Relaxed structures from a DFT study of a neutral Si atom on P's site in H-covered GaP(001)-2×2

They can include metastable forms and reference structures, such as a clean host or a free molecule. Learned potentials proposed many of the starting structures, and made any amorphous part.

A slab (Ga56H16P63Si), relaxed in r2SCAN+rVV10 with the first 28 atoms held:
136
Lattice="10.8736 0 0 0 10.8736 0 0 0 32.5" pbc="T T F"
H 0.59 0.59 6
H 6.027 0.59 6
H 2.128 2.128 6
H 7.565 2.128 6
H 4.846 4.846 6
H 10.283 4.846 6
H 0.59 6.027 6
H 6.027 6.027 6
H 2.128 7.565 6
H 7.565 7.565 6
H 4.846 10.283 6
H 10.283 10.283 6
P 1.359 1.359 6.929
P 6.796 1.359 6.929
P 4.078 4.078 6.929
P 9.514 4.078 6.929
P 1.359 6.796 6.929
P 6.796 6.796 6.929
P 4.078 9.514 6.929
P 9.514 9.514 6.929
Ga 2.718 0 8.288
Ga 8.155 0 8.288
Ga 0 2.718 8.288
Ga 5.437 2.718 8.288
Ga 2.718 5.437 8.288
Ga 8.155 5.437 8.288
Ga 0 8.155 8.288
Ga 5.437 8.155 8.288
P 4.072 1.39 9.646
P 9.504 1.394 9.646
P 1.39 4.072 9.646
P 6.831 4.068 9.646
P 4.068 6.831 9.646
P 9.508 6.827 9.646
P 1.394 9.504 9.646
P 6.827 9.508 9.646
Ga 0.028 0.027 10.974
Ga 5.465 0.027 10.987
Ga 2.776 2.776 11.027
Ga 8.212 2.776 11.039
Ga 0.028 5.464 10.987
Ga 5.464 5.464 10.974
Ga 2.776 8.213 11.039
Ga 8.212 8.212 11.027
P 1.393 1.393 12.338
P 6.83 6.83 12.339
P 6.83 1.393 12.358
P 4.128 4.128 12.373
P 9.565 4.128 12.393
P 1.393 6.83 12.358
P 4.128 9.565 12.393
P 9.565 9.565 12.373
Ga 8.198 0.04 13.725
Ga 2.746 0.055 13.725
Ga 0.054 2.745 13.725
Ga 5.476 2.76 13.725
Ga 2.761 5.477 13.725
Ga 8.183 5.491 13.725
Ga 0.039 8.197 13.725
Ga 5.491 8.182 13.725
P 4.104 1.415 15.085
P 9.565 1.39 15.085
P 1.415 4.104 15.083
P 6.828 4.128 15.083
P 4.128 6.828 15.085
P 9.541 6.851 15.085
P 6.851 9.541 15.083
P 1.39 9.565 15.082
Ga 5.477 0.038 16.405
Ga 8.198 2.762 16.412
Ga 0.04 5.475 16.405
Ga 2.76 8.2 16.411
Ga 0.04 0.038 16.474
Ga 2.762 2.764 16.481
Ga 5.477 5.475 16.473
Ga 8.197 8.199 16.481
P 1.4 1.4 17.849
P 6.837 1.399 17.751
P 9.557 4.12 17.756
P 1.4 6.836 17.751
P 6.836 6.835 17.85
P 4.12 9.557 17.756
P 4.121 4.121 17.854
P 9.556 9.557 17.853
Ga 2.8 0.012 19.161
Ga 8.162 0.079 19.162
Ga 5.515 2.722 19.162
Ga 0.005 2.793 19.162
Ga 8.233 5.443 19.162
Ga 2.729 5.521 19.161
Ga 0.072 8.155 19.16
Ga 5.437 8.226 19.162
P 4.176 1.348 20.53
P 9.497 1.459 20.528
P 6.891 4.065 20.519
P 1.351 4.175 20.511
P 9.608 6.78 20.53
P 4.063 6.893 20.535
P 1.456 9.5 20.509
P 6.782 9.606 20.511
Ga 0.046 0.036 21.711
Ga 2.769 2.779 21.725
Ga 5.483 5.473 21.734
Ga 8.178 8.188 21.725
Ga 5.489 0.031 22.025
Ga 8.187 2.77 22.037
Ga 0.051 5.467 22.025
Ga 2.747 8.21 22.031
P 1.403 1.404 23.001
P 4.133 4.116 23.035
P 6.841 6.823 23.035
P 9.552 9.554 23.002
P 6.828 1.4 23.472
P 9.556 4.129 23.473
P 1.399 6.832 23.469
P 4.124 9.558 23.47
Ga 2.708 0.271 24.569
Ga 0.105 2.546 24.572
Ga 5.323 2.873 24.637
Ga 3.003 5.44 24.607
Ga 8.083 5.634 24.636
Ga 5.516 7.953 24.607
Ga 10.685 8.249 24.569
Ga 8.41 10.852 24.572
P 2.042 3.483 25.727
P 7.473 8.914 25.727
P 0.757 10.2 25.714
P 10.075 0.882 26.023
P 3.589 1.93 26.043
Si 6.167 4.789 25.951
P 9.027 7.367 26.043
P 4.558 6.399 26.108
H 1.096 9.861 27.045
H 1.687 3.815 27.056
H 7.14 9.268 27.056
H 6.531 4.425 27.353

A slab (Ga56H16P63Si, net moment 1 μB), relaxed in r2SCAN+rVV10 with the first 28 atoms held:
136
Lattice="10.8736 0 0 0 10.8736 0 0 0 32.5" pbc="T T F"
H 0.59 0.59 6
H 6.027 0.59 6
H 2.128 2.128 6
H 7.565 2.128 6
H 4.846 4.846 6
H 10.283 4.846 6
H 0.59 6.027 6
H 6.027 6.027 6
H 2.128 7.565 6
H 7.565 7.565 6
H 4.846 10.283 6
H 10.283 10.283 6
P 1.359 1.359 6.929
P 6.796 1.359 6.929
P 4.078 4.078 6.929
P 9.514 4.078 6.929
P 1.359 6.796 6.929
P 6.796 6.796 6.929
P 4.078 9.514 6.929
P 9.514 9.514 6.929
Ga 2.718 0 8.288
Ga 8.155 0 8.288
Ga 0 2.718 8.288
Ga 5.437 2.718 8.288
Ga 2.718 5.437 8.288
Ga 8.155 5.437 8.288
Ga 0 8.155 8.288
Ga 5.437 8.155 8.288
P 4.071 1.39 9.646
P 9.504 1.394 9.646
P 1.39 4.071 9.646
P 6.831 4.068 9.646
P 4.068 6.831 9.646
P 9.508 6.827 9.646
P 1.394 9.504 9.646
P 6.827 9.508 9.646
Ga 0.028 0.027 10.974
Ga 5.465 0.028 10.987
Ga 2.776 2.776 11.027
Ga 8.212 2.776 11.039
Ga 0.028 5.464 10.987
Ga 5.464 5.464 10.975
Ga 2.776 8.212 11.04
Ga 8.212 8.212 11.027
P 1.393 1.393 12.338
P 6.83 6.83 12.339
P 6.83 1.393 12.358
P 4.128 4.128 12.374
P 9.565 4.128 12.392
P 1.393 6.83 12.358
P 4.128 9.565 12.392
P 9.565 9.565 12.373
Ga 8.198 0.04 13.725
Ga 2.746 0.055 13.725
Ga 0.054 2.745 13.725
Ga 5.476 2.76 13.725
Ga 2.759 5.476 13.725
Ga 8.183 5.491 13.725
Ga 0.039 8.196 13.725
Ga 5.491 8.183 13.725
P 4.104 1.414 15.085
P 9.565 1.39 15.084
P 1.413 4.104 15.084
P 6.828 4.127 15.082
P 4.127 6.829 15.083
P 9.541 6.851 15.085
P 6.852 9.542 15.084
P 1.391 9.565 15.082
Ga 5.477 0.04 16.408
Ga 8.199 2.761 16.412
Ga 0.039 5.475 16.408
Ga 2.76 8.2 16.412
Ga 0.04 0.038 16.473
Ga 2.761 2.762 16.481
Ga 5.476 5.476 16.469
Ga 8.198 8.199 16.481
P 1.4 1.398 17.849
P 6.837 1.402 17.754
P 9.554 4.119 17.758
P 1.4 6.836 17.751
P 6.833 6.835 17.846
P 4.12 9.556 17.756
P 4.121 4.123 17.85
P 9.558 9.556 17.853
Ga 2.799 0.009 19.162
Ga 8.163 0.079 19.161
Ga 5.514 2.729 19.161
Ga 0.006 2.791 19.161
Ga 8.225 5.444 19.161
Ga 2.73 5.519 19.161
Ga 0.075 8.155 19.162
Ga 5.439 8.225 19.161
P 4.177 1.354 20.521
P 9.497 1.459 20.526
P 6.883 4.073 20.528
P 1.353 4.173 20.51
P 9.603 6.779 20.521
P 4.065 6.891 20.535
P 1.464 9.492 20.514
P 6.784 9.603 20.51
Ga 0.05 0.032 21.704
Ga 2.767 2.775 21.726
Ga 8.182 8.19 21.726
Ga 5.475 5.48 21.752
Ga 5.49 0.038 22.012
Ga 8.185 2.771 22.032
Ga 0.045 5.466 22.012
Ga 2.758 8.198 22.043
P 1.403 1.397 22.997
P 9.559 9.553 22.998
P 4.113 4.125 23.053
P 6.831 6.843 23.052
P 6.838 1.389 23.457
P 9.567 4.118 23.457
P 1.38 6.826 23.454
P 4.13 9.576 23.455
Ga 2.696 0.258 24.576
Ga 0.093 2.521 24.57
Ga 5.273 2.802 24.604
Ga 2.872 5.37 24.632
Ga 8.154 5.683 24.604
Ga 5.586 8.084 24.632
Ga 10.698 8.26 24.577
Ga 8.435 10.863 24.57
P 1.996 3.431 25.714
P 6.306 4.65 25.742
P 7.525 8.96 25.714
P 0.77 10.186 25.694
Si 4.671 6.285 25.907
P 10.075 0.881 26.007
P 3.598 1.899 26.02
P 9.057 7.358 26.02
H 1.658 3.769 27.045
H 7.187 9.297 27.045
H 1.105 9.852 27.027
H 6.647 4.309 27.072

A slab (Ga56H16P63Si, net moment 1 μB), relaxed in r2SCAN+rVV10 with the first 28 atoms held:
136
Lattice="10.8736 0 0 0 10.8736 0 0 0 32.5" pbc="T T F"
H 0.59 0.59 6
H 6.027 0.59 6
H 2.128 2.128 6
H 7.565 2.128 6
H 4.846 4.846 6
H 10.283 4.846 6
H 0.59 6.027 6
H 6.027 6.027 6
H 2.128 7.565 6
H 7.565 7.565 6
H 4.846 10.283 6
H 10.283 10.283 6
P 1.359 1.359 6.929
P 6.796 1.359 6.929
P 4.078 4.078 6.929
P 9.514 4.078 6.929
P 1.359 6.796 6.929
P 6.796 6.796 6.929
P 4.078 9.514 6.929
P 9.514 9.514 6.929
Ga 2.718 0 8.288
Ga 8.155 0 8.288
Ga 0 2.718 8.288
Ga 5.437 2.718 8.288
Ga 2.718 5.437 8.288
Ga 8.155 5.437 8.288
Ga 0 8.155 8.288
Ga 5.437 8.155 8.288
P 4.072 1.39 9.646
P 9.504 1.394 9.646
P 1.39 4.072 9.646
P 6.831 4.067 9.646
P 4.068 6.831 9.646
P 9.508 6.827 9.646
P 1.394 9.504 9.646
P 6.827 9.509 9.646
Ga 0.028 0.027 10.974
Ga 5.464 0.028 10.988
Ga 2.774 2.774 11.026
Ga 8.212 2.776 11.04
Ga 0.028 5.465 10.988
Ga 5.465 5.464 10.974
Ga 2.775 8.213 11.04
Ga 8.212 8.212 11.026
P 1.392 1.392 12.339
P 6.83 6.83 12.338
P 6.829 1.393 12.359
P 4.128 4.126 12.37
P 9.565 4.129 12.394
P 1.393 6.83 12.359
P 4.128 9.565 12.394
P 9.565 9.565 12.372
Ga 8.198 0.04 13.724
Ga 2.745 0.055 13.726
Ga 0.054 2.746 13.725
Ga 5.474 2.759 13.726
Ga 2.763 5.475 13.722
Ga 8.183 5.493 13.726
Ga 0.039 8.198 13.725
Ga 5.491 8.182 13.725
P 4.102 1.413 15.088
P 9.564 1.391 15.084
P 1.419 4.103 15.08
P 6.822 4.131 15.081
P 4.129 6.825 15.083
P 9.541 6.853 15.086
P 6.852 9.541 15.083
P 1.389 9.565 15.085
Ga 5.475 0.034 16.408
Ga 8.191 2.764 16.405
Ga 0.048 5.477 16.401
Ga 2.76 8.194 16.41
Ga 0.04 0.041 16.476
Ga 2.762 2.764 16.485
Ga 5.476 5.478 16.48
Ga 8.198 8.203 16.483
P 6.829 1.405 17.747
P 9.556 4.124 17.736
P 1.403 6.835 17.755
P 4.119 9.544 17.756
P 1.399 1.401 17.851
P 4.118 4.124 17.86
P 6.837 6.84 17.855
P 9.556 9.56 17.857
Ga 10.865 2.798 19.149
Ga 2.801 0.003 19.156
Ga 8.153 0.086 19.156
Ga 5.51 2.725 19.168
Ga 2.725 5.516 19.177
Ga 8.253 5.455 19.152
Ga 0.078 8.16 19.162
Ga 5.437 8.221 19.178
P 4.163 1.344 20.519
P 9.494 1.461 20.517
P 6.919 4.069 20.496
P 1.32 4.177 20.506
P 9.616 6.792 20.535
P 1.461 9.498 20.515
P 6.774 9.623 20.518
P 4.068 6.873 20.563
Ga 0.032 0.03 21.702
Ga 2.736 2.762 21.713
Ga 8.194 8.221 21.717
Ga 5.541 5.447 21.753
Ga 5.48 0.057 22.032
Ga 8.205 2.789 22.024
Ga 0.062 5.49 22.048
Ga 2.748 8.205 22.048
P 1.362 1.406 22.984
Si 4.03 4.169 23.027
P 6.85 6.869 23.018
P 9.543 9.58 23.009
P 6.85 1.429 23.469
P 9.553 4.147 23.476
P 1.388 6.875 23.507
P 4.122 9.571 23.468
Ga 2.666 0.261 24.545
Ga 8.424 0.006 24.592
Ga 0.105 2.565 24.577
Ga 5.363 2.902 24.614
Ga 8.15 5.748 24.601
Ga 5.549 8.004 24.602
Ga 10.687 8.304 24.589
Ga 2.969 5.482 24.673
P 1.999 3.532 25.74
P 7.472 8.964 25.712
P 0.763 10.227 25.71
P 6.229 4.831 25.752
P 3.597 1.981 25.879
P 10.073 0.923 26.02
P 9.047 7.404 26.033
P 4.655 6.389 26.082
H 7.13 9.303 27.042
H 1.112 9.891 27.038
H 1.647 3.664 27.106
H 6.585 4.482 27.076

A slab (Ga56H16P63Si), relaxed in r2SCAN+rVV10 with the first 28 atoms held:
136
Lattice="10.8736 0 0 0 10.8736 0 0 0 32.5" pbc="T T F"
H 0.59 0.59 6
H 6.027 0.59 6
H 2.128 2.128 6
H 7.565 2.128 6
H 4.846 4.846 6
H 10.283 4.846 6
H 0.59 6.027 6
H 6.027 6.027 6
H 2.128 7.565 6
H 7.565 7.565 6
H 4.846 10.283 6
H 10.283 10.283 6
P 1.359 1.359 6.929
P 6.796 1.359 6.929
P 4.078 4.078 6.929
P 9.514 4.078 6.929
P 1.359 6.796 6.929
P 6.796 6.796 6.929
P 4.078 9.514 6.929
P 9.514 9.514 6.929
Ga 2.718 0 8.288
Ga 8.155 0 8.288
Ga 0 2.718 8.288
Ga 5.437 2.718 8.288
Ga 2.718 5.437 8.288
Ga 8.155 5.437 8.288
Ga 0 8.155 8.288
Ga 5.437 8.155 8.288
P 4.071 1.39 9.646
P 9.505 1.394 9.646
P 1.39 4.071 9.646
P 6.831 4.068 9.646
P 4.068 6.831 9.646
P 9.508 6.827 9.646
P 1.394 9.505 9.646
P 6.827 9.508 9.646
Ga 0.028 0.027 10.975
Ga 5.464 0.027 10.987
Ga 2.775 2.775 11.028
Ga 8.212 2.776 11.039
Ga 0.027 5.464 10.987
Ga 5.464 5.464 10.975
Ga 2.776 8.213 11.039
Ga 8.212 8.212 11.028
P 1.393 1.393 12.34
P 6.83 6.83 12.34
P 6.83 1.393 12.356
P 4.128 4.128 12.374
P 9.565 4.128 12.393
P 1.393 6.83 12.357
P 4.128 9.565 12.393
P 9.564 9.565 12.374
Ga 8.196 0.041 13.725
Ga 2.747 0.054 13.726
Ga 0.053 2.745 13.726
Ga 5.477 2.758 13.725
Ga 2.76 5.477 13.725
Ga 8.183 5.49 13.726
Ga 0.04 8.196 13.725
Ga 5.49 8.183 13.726
P 4.106 1.414 15.086
P 9.562 1.391 15.086
P 1.414 4.105 15.083
P 6.828 4.125 15.084
P 4.127 6.828 15.086
P 9.542 6.85 15.086
P 6.85 9.543 15.083
P 1.391 9.563 15.084
Ga 5.477 0.039 16.411
Ga 8.197 2.762 16.418
Ga 0.04 5.475 16.409
Ga 2.76 8.199 16.415
Ga 0.038 0.036 16.472
Ga 2.762 2.764 16.478
Ga 5.475 5.473 16.472
Ga 8.199 8.201 16.478
P 1.399 1.399 17.84
P 6.836 1.399 17.758
P 9.558 4.12 17.762
P 1.399 6.836 17.758
P 6.836 6.836 17.84
P 4.119 9.556 17.762
P 4.118 4.121 17.854
P 9.558 9.555 17.854
Ga 2.792 0.015 19.16
Ga 8.167 0.078 19.167
Ga 5.508 2.723 19.167
Ga 0.009 2.785 19.16
Ga 2.727 5.517 19.168
Ga 8.23 5.453 19.159
Ga 0.073 8.157 19.168
Ga 5.445 8.222 19.16
P 4.169 1.341 20.529
P 9.505 1.46 20.529
P 6.895 4.071 20.51
P 1.349 4.167 20.521
P 9.606 6.783 20.539
P 4.068 6.892 20.539
P 1.452 9.507 20.521
P 6.78 9.602 20.51
Ga 0.035 0.033 21.738
Ga 2.766 2.768 21.738
Ga 5.48 5.46 21.737
Ga 8.195 8.214 21.738
Ga 5.52 0.059 22.025
Ga 8.156 2.741 22.026
Ga 0.047 5.461 22.028
Ga 2.754 8.214 22.028
P 1.4 1.4 23.024
P 6.837 6.837 23.021
P 4.119 4.119 23.052
P 9.557 9.555 23.053
P 9.549 4.109 23.476
P 1.401 6.836 23.47
P 4.126 9.565 23.477
Si 6.837 1.399 23.556
Ga 2.716 0.278 24.598
Ga 0.085 2.524 24.598
Ga 5.259 2.821 24.644
Ga 2.968 5.433 24.592
Ga 8.122 5.678 24.592
Ga 5.553 7.997 24.592
Ga 10.709 8.242 24.592
Ga 8.417 10.853 24.643
P 1.995 3.511 25.737
P 0.806 10.163 25.738
P 6.158 4.798 25.763
P 7.517 8.877 25.763
P 4.611 6.363 26.049
P 9.063 7.311 26.049
P 10.13 0.836 26.074
P 3.545 1.965 26.074
H 1.63 3.865 27.057
H 6.516 4.492 27.097
H 7.16 9.182 27.097
H 1.172 9.811 27.058

A slab (Ga56H16P63Si, net moment 0.9 μB), relaxed in r2SCAN+rVV10 with the first 28 atoms held:
136
Lattice="10.8736 0 0 0 10.8736 0 0 0 32.5" pbc="T T F"
H 0.59 0.59 6
H 6.027 0.59 6
H 2.128 2.128 6
H 7.565 2.128 6
H 4.846 4.846 6
H 10.283 4.846 6
H 0.59 6.027 6
H 6.027 6.027 6
H 2.128 7.565 6
H 7.565 7.565 6
H 4.846 10.283 6
H 10.283 10.283 6
P 1.359 1.359 6.929
P 6.796 1.359 6.929
P 4.078 4.078 6.929
P 9.514 4.078 6.929
P 1.359 6.796 6.929
P 6.796 6.796 6.929
P 4.078 9.514 6.929
P 9.514 9.514 6.929
Ga 2.718 0 8.288
Ga 8.155 0 8.288
Ga 0 2.718 8.288
Ga 5.437 2.718 8.288
Ga 2.718 5.437 8.288
Ga 8.155 5.437 8.288
Ga 0 8.155 8.288
Ga 5.437 8.155 8.288
P 4.072 1.39 9.646
P 9.505 1.394 9.646
P 1.39 4.072 9.647
P 6.83 4.068 9.643
P 4.068 6.83 9.646
P 9.509 6.827 9.646
P 1.394 9.505 9.645
P 6.827 9.509 9.647
Ga 0.027 0.026 10.974
Ga 5.464 0.027 10.99
Ga 2.775 2.774 11.029
Ga 8.21 2.776 11.038
Ga 0.027 5.464 10.991
Ga 5.465 5.462 10.974
Ga 2.774 8.212 11.039
Ga 8.211 8.211 11.029
P 1.392 1.391 12.34
P 6.83 6.826 12.339
P 6.828 1.396 12.359
P 4.13 4.126 12.373
P 9.561 4.128 12.393
P 1.393 6.831 12.36
P 4.126 9.563 12.393
P 9.565 9.565 12.373
Ga 8.198 0.043 13.724
Ga 2.744 0.052 13.728
Ga 0.049 2.743 13.724
Ga 5.476 2.76 13.732
Ga 2.764 5.477 13.725
Ga 8.181 5.489 13.732
Ga 0.039 8.197 13.729
Ga 5.488 8.177 13.724
P 4.101 1.412 15.089
P 9.564 1.389 15.09
P 1.414 4.102 15.072
P 6.827 4.126 15.093
P 4.129 6.824 15.09
P 9.541 6.852 15.089
P 6.851 9.54 15.072
P 1.39 9.564 15.091
Ga 5.478 0.029 16.402
Ga 8.198 2.76 16.429
Ga 0.047 5.472 16.402
Ga 2.762 8.196 16.421
Ga 0.038 0.038 16.486
Ga 2.75 2.763 16.479
Ga 5.476 5.473 16.491
Ga 8.195 8.208 16.479
P 6.829 1.383 17.749
P 9.57 4.124 17.754
P 1.399 6.832 17.76
P 6.847 6.846 17.847
P 4.122 9.555 17.764
P 1.397 1.399 17.862
P 4.108 4.107 17.851
P 9.555 9.556 17.866
Ga 2.795 0.004 19.174
Ga 8.164 0.089 19.181
Ga 5.511 2.719 19.169
Ga 10.867 2.789 19.181
Ga 8.233 5.445 19.169
Ga 2.728 5.509 19.172
Ga 0.079 8.157 19.174
Ga 5.446 8.225 19.173
P 4.175 1.329 20.541
Si 6.91 4.044 20.536
P 1.349 4.165 20.53
P 9.625 6.78 20.541
P 4.052 6.902 20.54
P 1.458 9.496 20.532
P 6.789 9.605 20.53
P 9.499 1.455 20.559
Ga 0.048 0.032 21.739
Ga 2.763 2.757 21.736
Ga 5.47 5.484 21.737
Ga 8.198 8.192 21.737
Ga 5.5 0.031 22.051
Ga 8.177 2.778 22.09
Ga 0.05 5.454 22.051
Ga 2.751 8.204 22.055
P 1.406 1.395 23.036
P 4.119 4.114 23.039
P 6.841 6.836 23.039
P 9.56 9.548 23.036
P 6.853 1.372 23.52
P 9.583 4.102 23.521
P 1.408 6.823 23.49
P 4.132 9.547 23.491
Ga 2.707 0.252 24.608
Ga 0.126 2.532 24.635
Ga 5.269 2.812 24.608
Ga 2.977 5.397 24.626
Ga 8.143 5.686 24.608
Ga 5.558 7.978 24.627
Ga 10.703 8.248 24.608
Ga 8.423 10.829 24.635
P 6.211 4.745 25.731
P 0.783 10.173 25.732
P 2.052 3.465 25.761
P 7.49 8.903 25.761
P 3.621 1.9 26.048
P 4.645 6.31 26.04
P 9.055 7.334 26.048
P 10.092 0.864 26.054
H 1.717 3.789 27.097
H 6.546 4.41 27.064
H 7.167 9.239 27.097
H 1.126 9.83 27.06

A slab (Ga56H16P63Si, net moment 0.8 μB), relaxed in r2SCAN+rVV10 with the first 28 atoms held:
136
Lattice="10.8736 0 0 0 10.8736 0 0 0 32.5" pbc="T T F"
H 0.59 0.59 6
H 6.027 0.59 6
H 2.128 2.128 6
H 7.565 2.128 6
H 4.846 4.846 6
H 10.283 4.846 6
H 0.59 6.027 6
H 6.027 6.027 6
H 2.128 7.565 6
H 7.565 7.565 6
H 4.846 10.283 6
H 10.283 10.283 6
P 1.359 1.359 6.929
P 6.796 1.359 6.929
P 4.078 4.078 6.929
P 9.514 4.078 6.929
P 1.359 6.796 6.929
P 6.796 6.796 6.929
P 4.078 9.514 6.929
P 9.514 9.514 6.929
Ga 2.718 0 8.288
Ga 8.155 0 8.288
Ga 0 2.718 8.288
Ga 5.437 2.718 8.288
Ga 2.718 5.437 8.288
Ga 8.155 5.437 8.288
Ga 0 8.155 8.288
Ga 5.437 8.155 8.288
P 4.072 1.39 9.646
P 9.505 1.394 9.646
P 1.39 4.072 9.647
P 6.83 4.068 9.643
P 4.068 6.83 9.646
P 9.509 6.827 9.646
P 1.394 9.505 9.645
P 6.827 9.509 9.647
Ga 0.027 0.026 10.974
Ga 5.463 0.027 10.99
Ga 2.775 2.774 11.029
Ga 8.21 2.776 11.038
Ga 0.027 5.464 10.991
Ga 5.465 5.462 10.974
Ga 2.774 8.212 11.039
Ga 8.211 8.211 11.029
P 1.391 1.391 12.34
P 6.83 6.826 12.339
P 6.828 1.396 12.359
P 4.13 4.126 12.373
P 9.561 4.128 12.393
P 1.393 6.83 12.36
P 4.126 9.563 12.393
P 9.565 9.565 12.373
Ga 8.198 0.043 13.724
Ga 2.744 0.052 13.728
Ga 0.049 2.743 13.724
Ga 5.476 2.76 13.732
Ga 2.764 5.477 13.725
Ga 8.181 5.489 13.732
Ga 0.039 8.197 13.729
Ga 5.488 8.176 13.724
P 4.101 1.412 15.089
P 9.564 1.389 15.09
P 1.414 4.102 15.072
P 6.827 4.127 15.094
P 4.129 6.825 15.09
P 9.541 6.852 15.089
P 6.851 9.539 15.072
P 1.39 9.564 15.092
Ga 5.477 0.028 16.402
Ga 8.197 2.76 16.428
Ga 0.047 5.472 16.402
Ga 2.762 8.196 16.422
Ga 0.038 0.038 16.486
Ga 2.75 2.763 16.479
Ga 5.476 5.474 16.491
Ga 8.195 8.208 16.479
P 6.829 1.383 17.748
P 9.57 4.124 17.754
P 1.399 6.832 17.76
P 6.846 6.847 17.848
P 4.121 9.555 17.765
P 1.397 1.4 17.862
P 4.108 4.107 17.852
P 9.554 9.556 17.866
Ga 2.795 0.004 19.174
Ga 8.163 0.089 19.181
Ga 5.513 2.719 19.167
Ga 10.867 2.789 19.181
Ga 8.232 5.444 19.167
Ga 2.728 5.51 19.174
Ga 0.078 8.157 19.174
Ga 5.445 8.224 19.174
P 4.174 1.33 20.541
Si 6.907 4.047 20.537
P 1.348 4.166 20.53
P 9.623 6.78 20.541
P 4.051 6.903 20.542
P 1.457 9.496 20.532
P 6.788 9.606 20.53
P 9.499 1.455 20.559
Ga 0.047 0.033 21.739
Ga 2.763 2.759 21.737
Ga 5.471 5.484 21.736
Ga 8.196 8.192 21.737
Ga 5.498 0.032 22.051
Ga 8.176 2.779 22.087
Ga 0.048 5.455 22.051
Ga 2.75 8.205 22.055
P 1.405 1.397 23.035
P 4.116 4.117 23.04
P 6.837 6.839 23.04
P 9.558 9.55 23.036
P 6.851 1.374 23.519
P 9.581 4.103 23.52
P 1.406 6.825 23.491
P 4.13 9.548 23.492
Ga 2.705 0.254 24.608
Ga 0.124 2.534 24.634
Ga 5.267 2.813 24.607
Ga 2.975 5.399 24.627
Ga 8.141 5.688 24.607
Ga 5.556 7.98 24.628
Ga 10.701 8.249 24.608
Ga 8.421 10.831 24.634
P 6.209 4.746 25.732
P 0.78 10.175 25.732
P 2.05 3.467 25.762
P 7.488 8.905 25.762
P 3.619 1.902 26.048
P 4.643 6.312 26.042
P 9.053 7.336 26.049
P 10.09 0.866 26.054
H 1.713 3.788 27.098
H 6.545 4.41 27.064
H 7.167 9.242 27.098
H 1.124 9.832 27.061

A slab (Ga56H16P63Si, net moment 0.9 μB), relaxed in r2SCAN+rVV10 with the first 28 atoms held:
136
Lattice="10.8736 0 0 0 10.8736 0 0 0 32.5" pbc="T T F"
H 0.59 0.59 6
H 6.027 0.59 6
H 2.128 2.128 6
H 7.565 2.128 6
H 4.846 4.846 6
H 10.283 4.846 6
H 0.59 6.027 6
H 6.027 6.027 6
H 2.128 7.565 6
H 7.565 7.565 6
H 4.846 10.283 6
H 10.283 10.283 6
P 1.359 1.359 6.929
P 6.796 1.359 6.929
P 4.078 4.078 6.929
P 9.514 4.078 6.929
P 1.359 6.796 6.929
P 6.796 6.796 6.929
P 4.078 9.514 6.929
P 9.514 9.514 6.929
Ga 2.718 0 8.288
Ga 8.155 0 8.288
Ga 0 2.718 8.288
Ga 5.437 2.718 8.288
Ga 2.718 5.437 8.288
Ga 8.155 5.437 8.288
Ga 0 8.155 8.288
Ga 5.437 8.155 8.288
P 4.072 1.39 9.647
P 9.505 1.394 9.645
P 1.39 4.072 9.646
P 6.83 4.068 9.646
P 4.068 6.83 9.644
P 9.509 6.827 9.647
P 1.394 9.504 9.646
P 6.827 9.509 9.646
Ga 0.027 0.027 10.974
Ga 5.464 0.026 10.99
Ga 2.774 2.775 11.029
Ga 8.211 2.774 11.039
Ga 0.027 5.463 10.99
Ga 5.462 5.464 10.974
Ga 2.776 8.21 11.038
Ga 8.211 8.211 11.028
P 1.391 1.391 12.34
P 6.826 6.83 12.339
P 6.83 1.393 12.36
P 4.126 4.129 12.373
P 9.563 4.126 12.393
P 1.396 6.828 12.359
P 4.128 9.561 12.393
P 9.565 9.565 12.373
Ga 2.744 0.049 13.724
Ga 8.198 0.04 13.728
Ga 0.052 2.743 13.728
Ga 5.476 2.762 13.725
Ga 2.761 5.476 13.732
Ga 8.177 5.489 13.724
Ga 0.043 8.197 13.724
Ga 5.489 8.18 13.731
P 4.102 1.412 15.076
P 9.564 1.39 15.092
P 1.412 4.101 15.086
P 6.824 4.129 15.088
P 4.127 6.827 15.094
P 9.539 6.851 15.073
P 6.852 9.541 15.087
P 1.389 9.564 15.089
Ga 5.474 0.044 16.404
Ga 8.194 2.764 16.42
Ga 0.031 5.477 16.401
Ga 2.76 8.199 16.428
Ga 0.04 0.038 16.485
Ga 2.762 2.753 16.479
Ga 5.475 5.475 16.49
Ga 8.207 8.198 16.478
P 1.383 6.83 17.747
P 6.832 1.4 17.759
P 9.555 4.121 17.762
P 6.847 6.847 17.846
P 4.125 9.566 17.757
P 1.4 1.398 17.861
P 4.106 4.11 17.851
P 9.556 9.556 17.865
Ga 2.797 0.001 19.18
Ga 8.164 0.087 19.173
Ga 5.504 2.725 19.171
Ga 10.871 2.791 19.173
Ga 2.725 5.521 19.169
Ga 8.234 5.454 19.17
Ga 0.084 8.16 19.179
Ga 5.443 8.224 19.173
P 4.17 1.349 20.543
P 9.494 1.463 20.547
P 6.901 4.058 20.522
P 1.33 4.174 20.523
P 9.61 6.789 20.543
P 1.452 9.505 20.542
P 6.783 9.625 20.526
Si 4.04 6.913 20.557
Ga 0.044 0.044 21.738
Ga 2.751 2.777 21.732
Ga 5.503 5.468 21.738
Ga 8.188 8.212 21.735
Ga 5.476 0.034 22.051
Ga 8.186 2.776 22.054
Ga 0.053 5.483 22.05
Ga 2.755 8.204 22.087
P 1.398 1.412 23.033
P 4.115 4.126 23.033
P 6.843 6.847 23.039
P 9.551 9.564 23.036
P 6.824 1.414 23.489
P 9.547 4.137 23.491
P 1.372 6.859 23.517
P 4.102 9.587 23.518
Ga 2.687 0.284 24.633
Ga 0.1 2.558 24.604
Ga 5.245 2.833 24.623
Ga 2.968 5.431 24.603
Ga 8.133 5.718 24.629
Ga 5.533 7.995 24.604
Ga 10.678 8.274 24.636
Ga 8.404 10.864 24.606
P 2.022 3.509 25.734
P 6.195 4.768 25.731
P 7.455 8.942 25.738
P 0.752 10.212 25.743
P 10.057 0.907 26.038
P 4.628 6.335 26.035
P 3.584 1.945 26.062
P 9.019 7.38 26.07
H 1.674 3.851 27.062
H 6.525 4.432 27.064
H 7.112 9.29 27.065
H 1.081 9.885 27.079
